We ran r2SCAN on Sc<sub>2</sub>ZrGa<sub>9</sub> in No. 123 and found that its lattice constant a is 4.085 Å and its lattice constant c is 12.22 Å.
When Zn substituting for Ga in HgGa2Po4 in I-42m (1 in 10) is calculated with r2SCAN, the lattice constant a is 6.139 Å, the lattice constant c is 13.03 Å, the mean distance from the doped site to its 4 nearest neighbours is 2.756 Å and the change in volume per atom is -0.509 %.
We ran r2SCAN on TiMo<sub>2</sub>NbC<sub>4</sub> in No. 2 and found that its lattice constant a is 3.086 Å, its lattice constant b is 5.358 Å and its lattice constant c is 5.379 Å.
We ran r2SCAN on the point defect Te<sub>Se</sub> (site 2 of 3) in La<sub>3</sub>MnGaSe<sub>7</sub> in No. 173 (substituted fraction x = 1/28) (remark: not the ground state) and found that its lattice constant a is 10.60 Å, its lattice constant c is 6.526 Å, its mean distance from the doped site to its nearest neighbour is 2.600 Å and its change in volume per atom is 0.750 %.
We ran r2SCAN on the point defect Sr<sub>Ba</sub> in Ba<sub>2</sub>IrCuO<sub>6</sub> in No. 87 (substituted fraction x = 1/6) (remark: not the ground state) and found that its lattice constant a is 5.518 Å, its lattice constant c is 8.646 Å, its mean distance from the doped site to its 12 nearest neighbours is 2.832 Å and its change in volume per atom is -0.927 %.
When Sr<sub>2</sub>Cu<sub>2</sub>HfSe<sub>5</sub> in No. 12 is calculated with r2SCAN, the lattice constant a is 13.55 Å, the lattice constant b is 4.031 Å, the lattice constant c is 9.556 Å, the density is 6.213 g/cm³, the mean distance to the nearest neighbour is 2.569 Å and the β of the conventional cell is 116.2 °.
We ran r2SCAN on Sr<sub>2</sub>In in No. 157 and found that its lattice constant a is 9.490 Å and its lattice constant c is 4.665 Å.
When Yb2O2S in P-3m1 is calculated with r2SCAN, the lattice constant a is 3.723 Å and the lattice constant c is 6.538 Å. Experiment gives it a = 3.723, c = 6.503 Å (La2O3 type).
We ran r2SCAN on W<sub>2</sub>TiSiC<sub>4</sub> in No. 156 and found that its lattice constant a is 3.203 Å, its lattice constant c is 11.01 Å, its density is 8.345 g/cm³, its mean distance to the nearest neighbour is 1.958 Å and its shortest distance between two atoms is 1.907 Å.
When LiCo<sub>2</sub>O<sub>4</sub> spinel is calculated with r2SCAN, the lattice constant a is 7.925 Å.
When the point defect Zn<sub>W</sub> in tetragonal WO<sub>3</sub> in No. 130 (substituted fraction x = 1/8) is calculated with r2SCAN, the lattice constant a is 5.478 Å, the lattice constant c is 7.530 Å, the mean distance from the doped site to its 5 nearest neighbours is 1.991 Å and the change in volume per atom is 4.324 %.
When CaRhSb<sub>2</sub> in No. 160 is calculated with r2SCAN, the lattice constant a is 4.270 Å, the lattice constant c is 18.77 Å, the density is 6.495 g/cm³, the mean distance to the nearest neighbour is 2.799 Å and the shortest distance between two atoms is 2.665 Å.
When Rb<sub>2</sub>OsF<sub>2</sub>Br<sub>4</sub> in No. 12 is calculated with r2SCAN, the lattice constant a is 11.99 Å, the lattice constant b is 7.514 Å and the lattice constant c is 7.416 Å.
When CaNiGa<sub>6</sub> in No. 123 is calculated with r2SCAN, the lattice constant a is 4.189 Å and the lattice constant c is 8.027 Å.
When KLi<sub>2</sub>Sb in No. 59 is calculated with HSE06, the lattice constant a is 4.754 Å, the lattice constant b is 7.093 Å, the lattice constant c is 6.528 Å, the density is 2.636 g/cm³, the mean distance to the nearest neighbour is 2.961 Å and the shortest distance between two atoms is 2.778 Å.
We ran r²SCAN+D3(BJ) on the point defect Br<sub>Te</sub> (next to 2 Sb and 1 Sc) in ScSbSe<sub>2</sub>Te in No. 1 (substituted fraction x = 1/6) and found that its lattice constant a is 3.954 Å, its lattice constant b is 7.181 Å, its lattice constant c is 10.20 Å, its mean distance from the doped site to its 3 nearest neighbours is 2.970 Å and its change in volume per atom is -0.238 %.
We ran r2SCAN on Sc<sub>5</sub>P<sub>4</sub>O in No. 79 and found that its lattice constant a is 8.154 Å and its lattice constant c is 5.283 Å.
We ran PBEsol on the point defect Sn<sub>Ga</sub> in Rh<sub>3</sub>NiGa<sub>2</sub> in No. 123 (substituted fraction x = 1/8) and found that its lattice constant a is 3.022 Å, its lattice constant c is 8.712 Å, its mean distance from the doped site to its 14 nearest neighbours is 2.805 Å and its change in volume per atom is 2.006 %.
When the point defect Ga<sub>B</sub> (site 1 of 3) in hP12-WB<sub>2</sub> (Ga doping level: 3.12%) is calculated with r2SCAN, the lattice constant a is 3.037 Å, the lattice constant c is 14.09 Å, the mean distance from the doped site to its 3 nearest neighbours is 1.913 Å and the change in volume per atom is 2.622 %.
When IrB<sub>3</sub> in No. 194 is calculated with r2SCAN, the lattice constant a is 2.928 Å and the lattice constant c is 9.192 Å.
When Ca substituting for Ta in TaMoN in P4/nmm (1 in 8) is calculated with r2SCAN, the lattice constant a is 3.102 Å, the lattice constant c is 7.814 Å, the mean distance from the doped site to its 5 nearest neighbours is 2.305 Å and the change in volume per atom is 1.609 %.
We ran r2SCAN on NbMo5 in C2/m and found that its lattice constant a is 9.509 Å, its lattice constant b is 4.489 Å, its lattice constant c is 5.500 Å, its density is 9.924 g/cm³, its mean distance to the nearest neighbour is 2.737 Å and its β of the conventional cell is 125.3 °.
When VS in No. 187 is calculated with r2SCAN, the lattice constant a is 3.142 Å and the lattice constant c is 3.071 Å.
When Sn substituting for P (site 2 of 3) in In4Al2P3As3 in Pmm2 (1 in 6) is calculated with r2SCAN, the lattice constant a is 4.169 Å, the lattice constant b is 4.147 Å, the lattice constant c is 17.98 Å, the mean distance from the doped site to its 4 nearest neighbours is 2.696 Å and the change in volume per atom is 3.125 %.